DFT results

Calculations on ordered PtSe$_{0.5}$S$_{0.5}$ (P4$_2$) with WC (remark: doubtful: it includes the strain energy of another functional's geometry) yield a ΔE$_{mix}$ vs. P42/m PtS and P42/m PtSe of 43.14 meV atom⁻¹.
With hybrid DFT (HSE06), we obtain for Pt8SeS7 (P1) a ΔE$_{mix}$ vs. P42/m PtS and P42/m PtSe of 6.612 meV atom⁻¹.